{"compound": "ZnCuAgGeTe4", "space_group": "No. 82", "method": "r²SCAN", "density [g/cm³]": 5.91, "energy above the convex hull of competing phases [meV per atom]": 3, "cohesive energy (E_coh) [eV/atom]": 2.88}
{"compound": "Ga2Cd3Se6", "space_group": "No. 146", "method": "r²SCAN", "volume per atom [A^3/atom]": 27.8}
{"compound": "NbTi2Si", "space_group": "No. 86", "method": "r²SCAN", "volume per atom [A^3/atom]": 16.6}
{"compound": "lithium pyrosilicate (Li6Si2O7)", "space_group": "No. 113", "method": "HSE06", "computed energy gap [eV]": 6.71}